Computed values

In experiments on Zn2In2S5 (R3m), the band gap is 2.65 eV (IIIa, 77 K, direct, E perpendicular to c, reflection). Zn2In2S5 (R3m) (on the r2SCAN+rVV10 structure) was studied in mTASK, where its theoretical smallest valence-to-conduction band separation at the same k-point equals 0.86 eV.
Experimentally, EuK2Se5Si (P21/c) has a band gap of 2.0 eV (monoclinic). monoclinic EuK2Se5Si (P2_1/c) was studied in DFT (LDA), where its theoretical smallest valence-to-conduction band separation at the same k-point equals 0.28 eV.